compound  case  method  remark  solute binding energy relative to a substitutional site in bulk Mo, negative if bound [eV]
Be at the Mo Σ3 (111) symmetric tilt GB with [1-10] tilt axis (bcc)  most stable interstitial site, solute coverage of 1 atom per 0.69 nm²  DFT-r2SCAN  this method missed its lab check  -1.39